{"compound": "antiparallel bilayer of GaSe in AbbA CbbC stacking", "system": "sites lettered from the bottom, anions in capitals", "method": "LDA", "remark": "not checked against measurements", "E_v vs. top-surface vacuum level [eV]": -5.588, "CB edge position vs. top vacuum level [eV]": -4.038}
{"compound": "5-layer stack of InSe in AbbA CaaC AbbA CaaC AbbA stacking", "system": "sites lettered from the bottom, anions in capitals", "method": "rev-vdW-DF2 with spin-orbit coupling", "remark": "not checked against measurements", "valence band maximum with respect to the top-side vacuum level, at 0.12 of the Γ→K distance [eV]": -5.562, "layer-projected weight of the valence band maximum (VBM) on layer 1 from the bottom [%]": 12, "layer-projected weight of the valence band maximum (VBM) on layer 2 from the bottom [%]": 24, "layer-projected weight of the valence band maximum (VBM) on layer 3 from the bottom [%]": 29, "layer-projected weight of the valence band maximum (VBM) on layer 4 from the bottom [%]": 24, "layer-projected weight of the valence band maximum (VBM) on layer 5 from the bottom [%]": 12}
{"compound": "a 3-layer stack of MoSe2 in AbA BcB AbA stacking", "system": "sites lettered from the bottom, anions in capitals", "method": "LDA", "remark": "not checked against measurements", "E_v vs. top-surface vacuum level [eV]": -5.174, "CB edge position vs. top vacuum level [eV]": -4.243}
{"compound": "a 4-layer stack of BN in Ab Bc Cb Bc stacking", "system": "sites lettered from the bottom, anions in capitals", "method": "r2SCAN+rVV10", "remark": "not checked against measurements", "VBM at K relative to the vacuum level above [eV]": -5.973, "layer-projected weight of the valence band maximum (VBM) on layer 1 from the bottom [%]": 100, "layer-projected weight of the valence band maximum (VBM) on layer 2 from the bottom [%]": 0.00, "layer-projected weight of the valence band maximum (VBM) on layer 3 from the bottom [%]": 0.00, "layer-projected weight of the valence band maximum (VBM) on layer 4 from the bottom [%]": 0.00, "CBM energy at the M point referenced to the top-surface vacuum level [eV]": -1.213}
{"compound": "3L MoS2 (AbA/BcB/CbC)", "system": "sites lettered from the bottom, anions in capitals", "method": "rev-vdW-DF2 with spin-orbit coupling", "remark": "not checked against measurements", "valence band edge E_v at the zone centre relative to the vacuum above the top surface [eV]": -5.612, "layer-projected weight of the valence band maximum (VBM) on layer 1 from the bottom [%]": 19, "layer-projected weight of the valence band maximum (VBM) on layer 2 from the bottom [%]": 60, "layer-projected weight of the valence band maximum (VBM) on layer 3 from the bottom [%]": 21, "vacuum-aligned CBM at fractional position 0.53 along Γ→K (top-side vacuum reference) [eV]": -4.563, "proportion of the conduction-band-edge state localised in layer 1 from the bottom [%]": 36}
{"compound": "stack of MoSe2, WSe2 and WSe2 (bottom to top) in AbA BcB CbC stacking", "system": "sites lettered from the bottom, anions in capitals, strained to a common lattice", "method": "optB86b-vdW", "remark": "not checked against measurements", "E_v vs. top-surface vacuum level [eV]": -5.121, "CB edge position vs. top vacuum level [eV]": -4.045}
{"compound": "monolayer NbOBr2 in the NbOI2 structure", "system": "at +1% biaxial strain, relaxed from a polar start", "method": "HSE06 on r2SCAN+rVV10 geometries", "remark": "not checked against measurements", "valence band maximum relative to the vacuum above (at X) [eV]": -6.379, "vacuum-aligned CBM at Y (top-side vacuum reference) [eV]": -4.507}
{"compound": "5-layer WS2 slab with the stacking sequence AbA-BaB-AcA-BaB-AbA", "system": "sites lettered from the bottom, anions in capitals", "method": "LDA", "remark": "not checked against measurements", "E_v vs. top-surface vacuum level [eV]": -5.247, "CB edge position vs. top vacuum level [eV]": -4.309}
{"compound": "5-layer stack of WSe2 in AbA CaC AbA BcB CbC stacking", "system": "sites lettered from the bottom, anions in capitals", "method": "HSE06 on r2SCAN+rVV10 geometries", "remark": "not checked against measurements", "valence band edge E_v at the zone centre relative to the vacuum above the top surface [eV]": -5.276, "layer-projected weight of the valence band maximum (VBM) on layer 1 from the bottom [%]": 2, "layer-projected weight of the valence band maximum (VBM) on layer 2 from the bottom [%]": 13, "layer-projected weight of the valence band maximum (VBM) on layer 3 from the bottom [%]": 34, "layer-projected weight of the valence band maximum (VBM) on layer 4 from the bottom [%]": 40, "layer-projected weight of the valence band maximum (VBM) on layer 5 from the bottom [%]": 11}
{"compound": "a stack of WS2, MoS2 and WS2 (bottom to top) in AbA CaC AbA stacking", "system": "sites lettered from the bottom, anions in capitals, strained to a common lattice", "method": "rev-vdW-DF2", "remark": "not checked against measurements", "E_v vs. top-surface vacuum level [eV]": -5.534, "CB edge position vs. top vacuum level [eV]": -4.461}
{"compound": "a 6-layer stack of H-MoTe2 in AbA BcB CaC AbA BcB CaC stacking", "system": "sites lettered from the bottom, anions in capitals", "method": "r2SCAN+rVV10", "remark": "not checked against measurements", "valence band edge E_v at the zone centre relative to the vacuum above the top surface [eV]": -5.062, "layer-projected weight of the valence band maximum (VBM) on layer 1 from the bottom [%]": 0.00, "layer-projected weight of the valence band maximum (VBM) on layer 2 from the bottom [%]": 0.00, "layer-projected weight of the valence band maximum (VBM) on layer 3 from the bottom [%]": 3, "layer-projected weight of the valence band maximum (VBM) on layer 4 from the bottom [%]": 22, "layer-projected weight of the valence band maximum (VBM) on layer 5 from the bottom [%]": 52}
{"compound": "MoSSe-on-MoSe2 heterobilayer in AbA BaB registry (S-Mo-Se with S at the interface)", "system": "sites lettered from the bottom, anions in capitals, strained to a common lattice", "method": "rev-vdW-DF2", "remark": "not checked against measurements", "E_v vs. top-surface vacuum level [eV]": -4.823, "CB edge position vs. top vacuum level [eV]": -3.999}